DFT results

Task: estimate the r2SCAN result for tetragonal IrO2 [P4_2/mnm] (rutile-type structure, in tension along [100], other stresses relaxed) (remark: run without spin, though a magnetic state lies lower at the highest stress).
Answer: shortest Ir–O bond length at peak stress among bonds present in the unstrained crystal 2.01 Å and longest Ir-O distance at maximum stress among pairs that are neighbours in the undeformed lattice 2.21 Å

Q: What does ωB97X-D3(BJ) give for gaseous Ir(OMe)3⁻ (doublet, anion of: trimethoxoiridium)?
A: The smallest iridium–oxygen internuclear separation (central atom to ligand) is 1.959 Å, the max. central atom-ligand distance d(Ir-O) is 1.969 Å, the narrowest O–Ir–O angle is 96 ° and the largest O–Ir–O bond angle is 168 °.

Q: What does ωB97X-D3(BJ) give for gaseous Ir(acac)(CO)⁺ (doublet, cation of: (acetylacetonato)(carbonyl)iridium)?
A: The smallest iridium–oxygen internuclear separation (central atom to ligand) is 1.943 Å, the max. central atom-ligand distance d(Ir-O) is 1.969 Å, the centre-to-ligand Ir–C distance is 1.927 Å, the minimum bond angle θ(C–Ir–O) is 88 °, the widest C–Ir–O angle is 177 ° and the O–Ir–O angle is 95 °.

Task: estimate the ωB97X-D3(BJ) result for gaseous Ir(O2CH)3⁻ (doublet, anion of: tris(formato)iridium).
Answer: smallest iridium–oxygen internuclear separation (central atom to ligand) 2.040 Å, max. central atom-ligand distance d(Ir-O) 2.846 Å, narrowest O–Ir–O angle 51 ° and largest O–Ir–O bond angle 168 °